According to PET-OMat-S (machine-learned potential), NaBaSb (space group P4/nmm) has a formation energy of -0.83 eV per atom.